DFT results

Ag (R-3m)
functional: GGA-PBE
remark: doubtful: it includes the strain energy of another functional's geometry
structural energy difference relative to the P63/mmc form: 1.47 meV/atom